We ran LDA on polar orthorhombic (Pca21) Hf0.5Zr0.5O2 ((101) film at 0% biaxial strain, one quasi-random Hf16Zr16O64 cell, uniform polarization reversal through the tetragonal structure) (remark: the same calculation in r2SCAN+rVV10 missed its lab check; real films switch at far lower fields) and found that its intrinsic coercive field from max. dE/dP along the path, forward switching is 15.2 MV/cm and its homogeneous-switching coercive field from the path's steepest slope, backward is 15.1 MV/cm.

We ran r2SCAN on polar orthorhombic (Pca21) Hf0.5Zr0.5O2 with N on 3.12% of the anion sites and F on 3.12% of the anion sites (stress-free, one quasi-random Hf16Zr16O60N2F2 cell, uniform polarization reversal through the tetragonal structure) (remark: the same calculation in r2SCAN+rVV10 missed its lab check; real films switch at far lower fields) and found that its intrinsic coercive field from max. dE/dP along the path, forward switching is 13.9 MV/cm and its homogeneous-switching coercive field from the path's steepest slope, backward is 14.7 MV/cm.

We ran PBEsol on wurtzite AlN with 2.08% of the anions replaced by As (no applied stress, Al₄₈N₄₇As supercell, polarization reversed uniformly by way of the layered hexagonal phase) (remark: the same calculation in r2SCAN+rVV10 missed its lab check; real films switch at far lower fields) and found that its intrinsic coercive field from max. dE/dP along the path, forward switching is 28.1 MV/cm and its homogeneous-switching coercive field from the path's steepest slope, backward is 28.1 MV/cm.

We ran LDA on wurtzite AlN co-doped with Be (8.33% of cation sites) and Si (8.33% of cation sites) (fully relaxed, one Al₄₀Be₄Si₄N₄₈ SQS, uniform switching through the layered hexagonal (P6_3/mmc) structure) (remark: the same calculation in r2SCAN+rVV10 missed its lab check; real films switch at far lower fields) and found that its intrinsic coercive field from max. dE/dP along the path, forward switching is 27.0 MV/cm and its homogeneous-switching coercive field from the path's steepest slope, backward is 27.4 MV/cm.